DFT (PBEsol) gives scheelite-type CaZnF$_4$ a static ε$_r$ of 12.7.
DFT (PBEsol) predicts that CsNaCdS2 in I-4m2 has a static ε$_r$ of 12.0.
DFT (r2SCAN) gives Cs$_3$K$_2$AuSb$_2$ in R$\bar{3}$m, #166 (+2.4% (0001) biaxial strain, out-of-plane dimension fixed) a static ε$_r$ of 13.2.
DFT (r2SCAN) predicts that ordered BeHg$_{0.5}$Zn$_{0.5}$Se$_2$ in Cm, #8 (shear strain of +1.8% between the [100] and [010] directions) has a static ε$_r$ of 11.3.
DFT (r2SCAN) predicts that Ca2AlNbO6 in I4/m has a static ε$_r$ of 28.6. In experiments on Ca(Al0.5Nb0.5)O3 (alloy, perovskite, P21/c), the static permittivity is 25 (ceramic, microwave frequency).
DFT (r2SCAN) gives GaAl$_5$P$_5$As in Cm, #8 ((001) biaxial strain, ε = -2%) a static ε$_r$ of 9.8.
DFT (PBEsol) gives MgZn2In2O6 in R3m (+1% biaxial strain in the (11-20) plane) (remark: doubtful) a static ε$_r$ of 13.7.
DFT (r2SCAN) gives Zn$_3$Se$_2$Te in Imm2, #44 ((001) biaxial strain, ε = +1.5%) a static ε$_r$ of 10.2.